First-principles data

1. hydroxylated monoclinic ZrO2(-111) surface (4.5 bridging OH/nm²), surface Zr atom (bonded to 6 O, and to O of the adsorbate; 1.6 Å below the adsorbate-free surface's top heavy atom) beside the adsorbed product of the step OH* + MeSO3H → O3SMe* + H2O, surface concentration Γ = 0.75 nm⁻²: r²SCAN+rVV10 (remark: the product may have lower forms) minimum bond distance r_min(Zr–O) 2.03 Å, length of the longest zirconium–oxygen bond 2.29 Å, zirconium–oxygen bond distance to the adsorbate 2.35 Å